Calculations on an In atom (neighbours O at 2.12, 2.17, 2.20, 2.22, 2.23 and 2.29 Å; nearest metal Ga at 3.03 Å; 4.52 Å from the defect) at an O vacancy with one H 2.8 Å away (charge 0; as H on metal; the missing O was bonded to 1 Ga and 3 Zn; the metals nearest to the vacant site are Zn at 1.9 Å, In at 2.2 Å, Zn at 2.6 Å, Zn at 2.7 Å and Zn at 3.1 Å) in amorphous InGaZnO4 (cooled at 3 K/ps) with LAK on r2SCAN geometries (remark: not checked against measurements; a learned potential made the glass; it may ionize in a larger cell; the isotropic part lacks core polarization; this form is never the stable one in HSE06) yield a ¹¹⁵In hyperfine tensor average (A$_{xx}$ + A$_{yy}$ + A$_{zz}$)/3 of 94.0 MHz, a ¹¹⁵In HFCC (smallest-magnitude principal component) of 93.0 MHz, an A$_{mid}$(¹¹⁵In) (hyperfine principal value of intermediate magnitude) of 94.0 MHz and a principal hyperfine parameter A$_{ii}$ of ¹¹⁵In (largest in magnitude) of 95.0 MHz.